First-principles data

α-cristobalite SiO₂(101) at a hydroxyl coverage of 4.9 nm⁻² (one OH per silanol Si), reaction Mg-O-H* + Zr(NMe2)4 → Mg-O-Zr(NMe2)3* + HNMe2 (next cycle's ligand exchange; following O-H* + MgCp2 → O-Mg(C5H5)* + CpH and then O-Mg(C5H5)* + H2O → O-Mg(OH)* + CpH; the grafted Mg is bonded to two O and one OH of the surface), simulation box cross-sectional area: 1.63 nm2 / r2SCAN+rVV10 (remark: the starting surface has a lower form; charges from the smooth valence density) / transition-state Bader charge of the reacting oxygen atom -1.41 e / transition-state Bader charge of the reacting hydrogen atom 0.60 e / transition-state Bader charge of the reacting zirconium atom 2.40 e / transition-state Bader charge of the reacting nitrogen atom -1.30 e